cryptohalite ((NH4)2SiF6) (Fm-3m): calculated and measured properties

Density: measured: 2.011 g/cm³ (cryptohalite, synthetic); 2.029 g/cm³ (cryptohalite, calculated from lattice constant, X-ray); 2.01 g/cm³; 2.004 g/cm³ (cryptohalite, natural material) | calculated: rev-vdW-DF2 2.16 g/cm³
Formation energy: measured: -629.7 kcal/mol, or -1.606 eV/atom (formation enthalpy, 298 K); -2681.7 kJ/mol, or -1.6349 eV/atom (formation enthalpy, 298 K) | calculated: rev-vdW-DF2 -1.645 eV/atom